At the r²SCAN-D4//ωB97X-D3(BJ) level, the gas-phase dissociation CrCp(CO)(NO) → CrCp(CO) + NO (remark: not checked against measurements) shows a bond dissociation energy at 0 K of 2.45 eV.
According to B2GP-PLYP-D3(BJ)//ωB97X-D3(BJ), the gas-phase dissociation Co(CO)2(NO)(NMe3) → Co(CO)(NO)(NMe3) + CO (remark: not checked against measurements) has a bond dissociation energy at 0 K of 1.85 eV.